Calculated properties

interstitial C near the interface of nitrided SiO2 on the polar faces of 4H-SiC, 1.8 Å into the amorphous SiO2 from interface 1, the Si face, (0001), of 4H-SiC against nitrided SiO2, bonded to 1 C + 1 H at charge +2, bonded to 1 C + 2 Si at charge -2; HISS (remark: one site in one model; a metastable level in HSE06; its rebonding leaves an atom further out short of a bond; the defect moves or rebonds away from this site; not converged with the cell's size; the same calculation in HSE06 missed its lab check); +2/+1 trap level above the valence band edge of 4H-SiC 0.91 eV
O vacancy–F complex in the interface region of Al$_2$O$_3$ on 4H-SiC(0001), depth 0.8 Å in a-Al$_2$O$_3$ from interface 1, on Si-face 4H-SiC (0001); HISS (remark: one site in one model; includes a wider rearrangement of the stack; the same calculation in HSE06 missed its lab check); +1/-1 trap level above the valence band edge of 4H-SiC 3.30 eV